Pb$_3$TiO$_6$ (space group C2/m) by r2SCAN => net magnetization 0.00 μB/atom
Nowotny phase Nb$_5$Si$_3$N by r2SCAN => net magnetization 0.00 μB/atom
SnTe$_5$(110) (space group P2/m) by r²SCAN+rVV10 => electron work function 4.84 eV
Tl$_2$SiSe$_3$ (space group P$\bar{1}$) by HSE06 => computed minimum vertical gap between the valence and conduction bands 2.22 eV, computed E$_g$^SOC 1.97 eV; vs expt.: Tl2SiSe3 (phase not stated): band gap 2.1 eV
MgZn3Te4 (space group I-42m) by r2SCAN => r2SCAN-calculated ε$_{inf}$ 7.00
Li$_6$PbBi (space group P4/mmm) by r²SCAN+rVV10 => formation enthalpy -0.49 eV/atom
Y$_3$Ag$_2$Al$_3$ (space group Cmcm) by r2SCAN => mass density 5.22 g/cm³, E$_{compound}$ − E$_{competing}$ phases 25 meV/atom, cohesive energy 4.07 eV/atom, density of states at the Fermi level 0.57 per eV per atom
Cu(CO)(HSO₄) (space group P2₁/c, #14) by r²SCAN+rVV10 => depth of the hole polaron level 2.97 eV, E$_{ST}$ (hole) 0.979 eV